First-principles data

At the DFT-r2SCAN level, the Al1 Ca2 O6 Ta1 (1 0 -1) surface (space group P2_1/c) (outermost layer 2 O, subsurface O) shows an outward shift δz of outer O atoms with respect to mid-slab of -0.23 Å.
At the DFT-r2SCAN level, the Fe1 P1 S1 (1 0 0) surface (space group P2_1/c) (outermost layer S, subsurface Fe) shows an outward shift δz of outer S atoms with respect to mid-slab of -0.10 Å.
According to DFT-r2SCAN, the Al2 Y3 Zn1 (1 0 0) surface (space group P4/mmm) (outermost layer a half-occupied layer of ZnAl2, subsurface 3 Y) has an outward shift δz of outer Zn atoms with respect to mid-slab of -0.12 Å.
According to r²SCAN+rVV10, the Ba2 Sb4 Sr3 (1 0 0) surface (space group P2_1/c) (outermost layer Sb, subsurface Ba) has an outward shift δz of outer Sb atoms with respect to mid-slab of -0.12 Å.
According to DFT-r2SCAN, the In1 Pt1 Tb1 (10-10) surface (space group P-62m) (outermost layer Tb, subsurface Pt) has an outward shift δz of outer Tb atoms with respect to mid-slab of -0.26 Å.
At the DFT-r2SCAN level, the Al3 Ca2 Rh1 (10-11) surface (space group P6_3/mmc) (outermost layer a half-occupied layer of Rh, subsurface 2 Al) shows an outward shift δz of outer Rh atoms with respect to mid-slab of -0.32 Å.
At the r²SCAN+rVV10 level, the (101) surface of KSn2Br5 (space group I4/mcm) (ending in half a plane of Br over Br and Sn) shows an outward shift δz of outer Br atoms with respect to mid-slab of 0.07 Å.
At the DFT-r2SCAN level, the beta-tungsten monoboride (0 0 1) surface (outermost layer a half-occupied layer of WB, subsurface WB) shows an outward shift δz of outer W atoms with respect to mid-slab of -0.21 Å and an outward shift δz of outer B atoms with respect to mid-slab of -0.11 Å.
According to r²SCAN+rVV10, the Ag1 Cd2 Ga1 Se4 (0 0 1) surface (space group I-42m) (outermost layer a half-occupied layer of Cd, subsurface 2 Se) has an outward shift δz of outer Cd atoms with respect to mid-slab of -1.39 Å.
According to DFT-r2SCAN, the Ca1 La2 O6 Pt1 (1 0 -1) surface (space group P2_1/c) (outermost layer O, subsurface O, O and La) has an outward shift δz of outer O atoms with respect to mid-slab of -0.30 Å.
According to DFT-r2SCAN, the Cu1 Ga1 S1 Se1 (0 1 0) surface (space group Cc) (outermost layer GaSeS, subsurface Cu) has an outward shift δz of outer S atoms with respect to mid-slab of 0.28 Å, an outward shift δz of outer Se atoms with respect to mid-slab of 0.05 Å and an outward shift δz of outer Ga atoms with respect to mid-slab of -0.55 Å.
At the DFT-r2SCAN level, the Ni1 Si2 Y1 (1 0 0) surface (space group Cmcm) (outermost layer Ni1 Si2 Y1, subsurface Ni1 Si2 Y1) shows an outward shift δz of outer Y atoms with respect to mid-slab of -0.07 Å, an outward shift δz of outer Ni atoms with respect to mid-slab of -0.05 Å and an outward shift δz of outer Si atoms with respect to mid-slab of 0.10 Å.
According to DFT-r2SCAN, the Mg2 Mo1 N4 Zn1 (1 1 0) surface (space group I-42m) (outermost layer a half-occupied layer of Mg, subsurface N) has an outward shift δz of outer Mg atoms with respect to mid-slab of -0.51 Å.
At the DFT-r2SCAN level, the Al8 Cr4 Y1 (1 1 0) surface (space group I4/mmm) (outermost layer a half-occupied layer of Cr, subsurface 2 Al) shows an outward shift δz of outer Cr atoms with respect to mid-slab of -0.11 Å.
At the DFT-r2SCAN level, the Co2 N1 Zr8 (0 0 1) surface (space group C2/m) (outermost layer Zr, subsurface Zr and Co) shows an outward shift δz of outer Zr atoms with respect to mid-slab of -0.14 Å.
At the r²SCAN+rVV10 level, the Ba4 O1 P2 (0 1 0) surface (space group Cmce) (outermost layer Ba, subsurface P) shows an outward shift δz of outer Ba atoms with respect to mid-slab of -0.02 Å.
At the DFT-r2SCAN level, the Ga3 Ti5 (10-10) surface (space group P6_3/mcm) (outermost layer Ga, subsurface Ti) shows an outward shift δz of outer Ga atoms with respect to mid-slab of 0.04 Å.
At the DFT-r2SCAN level, the KVO2(SO4)·3H2O (1 0 0) surface (space group P2_1) (outermost layer O, subsurface H, 2 O and S) shows an outward shift δz of outer O atoms with respect to mid-slab of -0.04 Å.
At the r²SCAN+rVV10 level, the ordered MgTe0.5S0.5 (1 0 1) surface (space group I-42d) (outermost layer a half-occupied layer of Mg, subsurface Te) shows an outward shift δz of outer Mg atoms with respect to mid-slab of -0.67 Å.
According to DFT-r2SCAN, the V2 W5 (1 1 2) surface (space group C2/m) (outermost layer V2 W5, subsurface V2 W5) has an outward shift δz of outer W atoms with respect to mid-slab of -0.05 Å and an outward shift δz of outer V atoms with respect to mid-slab of -0.09 Å.
According to DFT-r2SCAN, the silver metagermanate (0 1 0) surface (space group P2_12_12_1) (outermost layer O, subsurface O and AgGe) has an outward shift δz of outer O atoms with respect to mid-slab of -0.03 Å.
At the DFT-r2SCAN level, the Cu1 Dy1 Pb1 (10-10) surface (space group P6_3mc) (outermost layer CuPb, subsurface 2 Dy) shows an outward shift δz of outer Cu atoms with respect to mid-slab of -0.17 Å and an outward shift δz of outer Pb atoms with respect to mid-slab of 0.18 Å.
According to DFT-r2SCAN, the Ag1 La3 S7 Si1 (10-10) surface (space group P6_3) (outermost layer a half-occupied layer of Ag, subsurface S) has an outward shift δz of outer Ag atoms with respect to mid-slab of -0.15 Å.
At the DFT-r2SCAN level, a (1 0 1) slab of rubidium ruthenate(VI) (space group Pnma) (outermost layer 2 O, subsurface Rb) shows an outward shift δz of outer O atoms with respect to mid-slab of -0.09 Å.
At the DFT-r2SCAN level, the Cr1 S3 Sm1 (1 0 0) surface (space group Pnma) (outermost layer S, subsurface Sm) shows an outward shift δz of outer S atoms with respect to mid-slab of 0.13 Å.
According to r²SCAN+rVV10, the (010) surface of K2SnBi (space group Pbcm) (ending in K over Bi) has an outward shift δz of outer K atoms with respect to mid-slab of -0.26 Å.
According to DFT-r2SCAN, the Ge1 La1 Sc1 (0 0 1) surface (space group I4/mmm) (outermost layer La, subsurface Ge) has an outward shift δz of outer La atoms with respect to mid-slab of -0.12 Å.
According to r²SCAN+rVV10, the (100) surface of NH4AsO2 (space group P21/c) (ending in H over NH2O) has an outward shift δz of outer H atoms with respect to mid-slab of -0.19 Å.
According to DFT-r2SCAN, the (211) surface of CuPdOSe (space group P4/nmm) (ending in half a plane of Cu over PdO) has an outward shift δz of outer Cu atoms with respect to mid-slab of -1.65 Å.
At the r²SCAN+U level, the Mn2 O6 Sb1 V1 (1 0 -1) surface (space group P2_1/c) (outermost layer a half-occupied layer of O, subsurface a half-occupied layer of O and O) shows an outward shift δz of outer O atoms with respect to mid-slab of -0.24 Å.
According to DFT-r2SCAN, the lanthanum(III) fluoride (0 1 0) surface (space group Pmmn) (outermost layer a half-occupied layer of F, subsurface LaF) has an outward shift δz of outer F atoms with respect to mid-slab of -0.13 Å.
At the DFT-r2SCAN level, the lutetium orthoaluminate (0 0 1) surface (space group Pnma) (outermost layer 2 O, subsurface O) shows an outward shift δz of outer O atoms with respect to mid-slab of -0.16 Å.